First-principles data

r2SCAN+rVV10 predicts that orthorhombic Ni2MgO3 (Immm) has a weight gain in the first step of magnesium uptake of 16.0 %.
DFT (r2SCAN) predicts that tetragonal Bi5La8Te (I-4) has a weight gain in the first step of magnesium uptake of 4.3 %.